B19 VPt in Pmma, +1.2% axial strain in the [100] direction by PBEsol → average Fermi velocity 3.131 10⁵ m/s, energy relative to the unstrained structure 2.435 meV per atom, σ (uniaxial, tension positive) 4.584 GPa